GGA-PBEsol gives Hf5Zr in P-6m2 a unit cell dimension a of 3.162 Å, a c-axis lattice parameter of 15.07 Å, a density of 12.52 g/cc, a nearest-neighbor distance averaged over all atoms of 3.096 Å and a minimum atomic pair distance r_min of 3.087 Å.
GGA-PBEsol gives Al₂NP in R-3m a unit cell dimension a of 3.142 Å, a c-axis lattice parameter of 16.59 Å, a density of 3.474 g/cc, a nearest-neighbor distance averaged over all atoms of 2.220 Å and a minimum atomic pair distance r_min of 2.151 Å.
GGA-PBEsol predicts that Ni₃Al₅ in C2/m has a unit cell dimension a of 9.319 Å, a b-axis lattice constant of 5.416 Å and a c-axis lattice parameter of 4.399 Å.
PBE+D3(BJ) predicts that hafnium disulfide (HfS₂) in P6₃/mmc has a unit cell dimension a of 3.502 Å, a c-axis lattice parameter of 12.07 Å, a density of 6.286 g/cc, a nearest-neighbor distance averaged over all atoms of 2.555 Å and a mean interlayer distance of 6.034 Å. Experiment gives HfS2 (hexagonal, P-3m1) a density of 6.03 g/cm³ (theoretical density).
GGA-PBEsol predicts that Zn on the Al site (Zn_Al) (next to 8 Al and 4 W) in W₂PtAl₅ in P4/mmm (1/20 substitution) has a unit cell dimension a of 3.831 Å, a c-axis lattice parameter of 8.175 Å, an average distance from the dopant site to its 12 nearest neighbors of 2.795 Å and a relative change in volume per atom of -0.241 %.
PBE+D3(BJ) gives Cd₂Hg₂Cl₃I₅ in Pmm2 a unit cell dimension a of 4.310 Å, a b-axis lattice constant of 4.390 Å and a c-axis lattice parameter of 22.44 Å.
GGA-PBE predicts that TaCu in R-3m has a unit cell dimension a of 2.801 Å, a c-axis lattice parameter of 13.88 Å, a density of 12.91 g/cc, a nearest-neighbor distance averaged over all atoms of 2.801 Å and a minimum atomic pair distance r_min of 2.801 Å.
GGA-PBE gives Si on the Al site (Si_Al) in In₃AlN₄ in P3m1 (1/4 substitution) a unit cell dimension a of 3.458 Å, a c-axis lattice parameter of 11.38 Å, an average distance from the dopant site to its 4 nearest neighbors of 1.876 Å and a relative change in volume per atom of 0.186 %.
GGA-PBEsol gives TiIrO₄ in Cmmm a unit cell dimension a of 6.410 Å, a b-axis lattice constant of 6.449 Å, a c-axis lattice parameter of 3.059 Å, a density of 7.985 g/cc, a nearest-neighbor distance averaged over all atoms of 1.969 Å and a minimum atomic pair distance r_min of 1.967 Å.
GGA-PBEsol predicts that Zr on the Ti site (Zr_Ti) in TiAu₂ in I4/mmm (doped with 11.1% zirconium and biaxially strained by -0.8% in the (001) plane) has a unit cell dimension a of 3.386 Å, a c-axis lattice parameter of 8.584 Å, an average distance from the dopant site to its 10 nearest neighbors of 2.821 Å and a relative change in volume per atom of 0.824 %.
r²SCAN gives ZrTaC₂ in R-3m a unit cell dimension a of 3.232 Å and a c-axis lattice parameter of 15.93 Å.
rev-vdW-DF2 predicts that I substituting for Te (next to 3 Sc and 3 Sn) in ScSnSbTe4 in R3m (1 in 16) has a unit cell dimension a of 4.268 Å, a c-axis lattice parameter of 42.16 Å, an average distance from the dopant site to its 6 nearest neighbors of 3.268 Å and a relative change in volume per atom of 0.758 %.